First-principles data

With LAK on r2SCAN geometries, we obtain for an In atom (bonded to 6 O; to 5 O without the defect; 2.68 Å from the defect) at interstitial H (charge -1; as a hydroxyl; nearest metals Zn at 2.4 Å, Zn at 2.4 Å, In at 2.6 Å, In at 2.7 Å and In at 2.9 Å) in amorphous multicomponent oxide with In, Ga and Zn cations in a mole ratio of 3:1:2 (remark: such values missed their lab check, which had only other elements; a learned potential made the glass; the structure isn't a minimum in HSE06; it may ionize in a larger cell; metals trap two of the electrons, and in HSE06 such forms are almost never as stable as charge +1; includes a lasting rearrangement of the glass) a quadrupole coupling C_Q of ¹¹⁵In of -158 MHz. With r2SCAN+rVV10, we obtain for an isolated slab of 4 cation layers cleaved from bulk rutile SnO$_2$ (P42/mnm) along the (110) plane (2×1 supercell, 1 NH$_3$ adsorbed on each surface per 43 Å² cell) (remark: not checked against measurements) a change from the bulk in the spacing between cation layers 1 and 2 (counted from the surface, mean of both faces) of 0.9 % and a change from the bulk in the spacing between cation layers 2 and 3 (counted from the surface, mean of both faces) of 0.0 %.